Calculated properties

| Crystal | Case | Theory | Remark | log10(k_∞/cm³ molecule⁻¹ s⁻¹) at 100 °C | log10(k_∞/cm³ molecule⁻¹ s⁻¹) at 200 °C | log10(k_∞/cm³ molecule⁻¹ s⁻¹) at 300 °C | log10(k_∞/cm³ molecule⁻¹ s⁻¹) at 400 °C |
|---|---|---|---|---|---|---|---|
| gas-phase reaction SiCl(CH3)3 + Si(NH2)4 → Si(CH3)3(NH2) + SiCl(NH2)3 | second reactant: a molecular model of an amino group; surface modeled: silicon nitride | transition-state theory with Eckart tunneling on PBE0-D3(BJ)//ωB97X-D3(BJ) | not checked against measurements | -25.5 | -23.4 | -22.0 | -21.1 |
| ligand-exchange pathway from CrO2Cl2 + Si2H6 to CrH(O)2Cl + SiH3SiH2Cl in the gas phase | - | transition-state theory with Eckart tunneling on CCSD(T)//ωB97X-D3(BJ) | not checked against measurements; its basis overbinds saddles with such heavy atoms, so the barrier is probably too low | -27.4 | -24.6 | -22.7 | -21.4 |
| gas-phase ligand exchange Ru(CH3)Cp(CO)2 + BH3 → RuHCp(CO)2 + BH2CH3 | - | transition-state theory with Eckart tunneling on ωB97M-V//ωB97X-D3(BJ) | not checked against measurements | -24.6 | -22.2 | -20.7 | -19.5 |
| gas-phase reaction Si(CH3)3(NHSi(CH3)3) + SiH(NH2)3 → SiH(CH3)3 + Si(CH3)3(NHSi(NH2)3) | second reactant: a molecular model of a hydride on nitride; surface modeled: silicon nitride | transition-state theory with Eckart tunneling on r2SCAN-D4//ωB97X-D3(BJ) | not checked against measurements | -36.2 | -32.2 | -29.7 | -27.8 |
| the gas-phase protolysis TiCl4 + HI → TiCl3I + HCl | - | transition-state theory with Eckart tunneling on PW6B95-D3(BJ)//ωB97X-D3(BJ) | the same calculation in ωB97M-V missed its lab check on rates | -21.1 | -19.2 | -18.0 | -17.0 |
| vapor-phase SiH2Cl2 addition to WO2Cl2 producing WO(SiH2ClO)Cl3 | - | transition-state theory with Eckart tunneling on CCSD(T)//ωB97X-D3(BJ) | not checked against measurements; may be far slower at low pressure; its basis overbinds saddles with such heavy atoms, so the barrier is probably too low | -23.1 | -21.5 | -20.4 | -19.6 |
| gas-phase reaction Ni(CH2CHCH2)2 + HCl → Ni(CH2CHCH2)Cl + CH3CHCH2 | - | transition-state theory with Eckart tunneling on CCSD(T)//ωB97X-D3(BJ) | the same calculation in ωB97M-V missed its lab check on rates; a large T1 diagnostic; its basis overbinds saddles with such heavy atoms, so the barrier is probably too low | -17.8 | -16.8 | -16.1 | -15.6 |
| ligand-exchange pathway from MoF6 + SiH2Cl2 to MoClF5 + SiH2ClF in the gas phase | - | transition-state theory with Eckart tunneling on r2SCAN-D4//ωB97X-D3(BJ) | not checked against measurements | -29.1 | -26.1 | -24.1 | -22.6 |
| ligand-exchange pathway from WCl5 + Si2H6 to WHCl4 + SiH3SiH2Cl in the gas phase | - | transition-state theory with Eckart tunneling on ωB97M-V//ωB97X-D3(BJ) | not checked against measurements; strong spin-orbit coupling is left out | -22.0 | -20.4 | -19.3 | -18.6 |
| protonolysis reaction NbF5 + HN(CH3)2 → Nb(N(CH3)2)F4 + HF in the gas phase | - | transition-state theory with Eckart tunneling on r2SCAN-D4//ωB97X-D3(BJ) | the same calculation in ωB97M-V missed its lab check on rates; the pair may be trapped as a complex | -19.5 | -18.2 | -17.3 | -16.7 |
| gas-phase silylation Ru(CH3)Cp(CO)2 + SiH4 → Ru(SiH3)Cp(CO)2 + CH4 | - | transition-state theory with Eckart tunneling on PW6B95-D3(BJ)//ωB97X-D3(BJ) | not checked against measurements; part of the path wasn't followed, so the barrier may be higher | -34.5 | -29.9 | -26.9 | -24.7 |
| gas-phase reaction B(CH3)3 + HCOOH → B(CH3)2(OCHO) + CH4 | - | transition-state theory with Eckart tunneling on PW6B95-D3(BJ)//ωB97X-D3(BJ) | the same calculation in ωB97M-V missed its lab check on rates | -20.9 | -19.7 | -18.9 | -18.3 |